Calculated properties

- aqueous oxidation of the Si-P bond of SiH2(OH)-PH2 (a cluster model of phosphorus-doped silicon) by peracetic acid, microsolvated by 3 additional H2O, c(etchant) = 1 mol/L, oxidation in multiple steps: ωB97M-V/C-PCM//B3LYP-D4 (remark: this method missed its lab check; B3LYP-D4 and ωB97M-V disagree, so the saddle may be misplaced) largest free energy barrier at 25 °C measured from the reactants or any preceding minimum 92.1 kJ mol⁻¹, log₁₀(k_TST/s⁻¹) per bond (25 °C, [etchant] = 1 M) -3.3
- the aqueous cleavage of the Sc-N bond of Sc(OH)2(H2O)-NHSc(OH)2(H2O) (a cluster model of ScN) by HF, 3 further explicit waters, etchant at 1 mol/L, a path on which the metal first binds the new group: ωB97M-V/SMD//B3LYP-D4 (remark: this method missed its lab check; the metal has fewer neighbors than in many solids, so may react far more easily than its film; the metal may hold too few waters; ωB97M-V's barriers on metals are below measured ones; forms with a further bridge, which can be much lower, were left out) largest free energy barrier at 25 °C measured from the reactants or any preceding minimum 67.9 kJ mol⁻¹, log₁₀(k_TST/s⁻¹) per bond (25 °C, [etchant] = 1 M) 0.9